Calculated properties

Ti3Ni2Zn (space group P4/mmm, tetragonal), +2.25% [001]/[110] shear strain by r²SCAN => computed band gap 0.00 eV
Pd8AgAu (space group P2/m, monoclinic) by SevenNet-0 (machine-learned potential) => bulk modulus 156 GPa
Ba3Sc2HfO9 (space group P-3m1, trigonal), (0001) in-plane biaxial strain of -0.5% by GGA-PBEsol => volume 14.2 Å³ per atom
SrMg4O5 (space group C2/m), +4.5% biaxial strain in the (001) plane, other dimensions held by rigid-ion Morse (force field) => energy relative to the unstrained cell 36.21 meV/atom, mean in-plane stress, positive in tension 10.05 GPa